Calculated properties

N_O defect in a-In-Ga-Zn-O with a cation ratio of In:Ga:Zn = 1:1:4, on O site, pre-defect bond distances to Ga/Zn/Zn = 1.82/1.89/1.92 Å
functional: DD-PBE0
remark: a learned potential made the glass; not checked against measurements, and a related check on crystals missed; one site in one model
O vacancy filling energy relative to ½N2 (q = 0 empty, q = -1 filled, EF at the CBM, negative if exothermic): 0.34 eV
O vacancy filling energy relative to ½N2 (q = +2 empty, q = -1 filled, EF at the CBM, negative if exothermic): -1.11 eV

AlMeCl2 adsorbed on bare NiAl(110), coverage 1.08 per nm², intact
functional: r2SCAN+rVV10
shortest Cl(adsorbate)-Al(surface) bond length: 2.42 Å
shortest Al(adsorbate)-Ni(surface) bond length: 2.36 Å
largest change in aluminum-chlorine bond length on adsorption: 0.203 Å
largest change in aluminum-carbon bond length on adsorption: 0.020 Å
largest change in carbon-hydrogen bond length on adsorption: 0.004 Å

4H-SiC, Sc-on-Si substitution, polytype 4H, cubic (k) Si site, charge state -1, N_def = 1E20 cm^-3, direction-averaged, carrier scattering of phonons omitted
functional: PBEsol (partly with r2SCAN force constants) + T-matrix and Boltzmann transport
remark: the same calculation in r2SCAN missed its lab check on dopants that give free carriers; from a small supercell, whose images affect the defect strongly
lattice thermal conductivity at room temperature with defect scattering from the mass difference only: 338 W/mK

MgO in Fm-3m, O vacancy defect complexed with a Li-on-Mg substitution, ground-state structure at each charge state q
functional: r2SCAN
remark: the supercell may bias an open shell's anisotropy; not checked against measurements
P_min (q = 0), lowest principal value of the elastic dipole tensor Pij (P > 0 for expansion): 0.1 eV
median of the three elastic dipole tensor eigenvalues for the defect with charge 0 (positive when the crystal tends to expand): 1.3 eV
largest principal value of the elastic dipole tensor in charge state 0 (positive for lattice expansion): 1.3 eV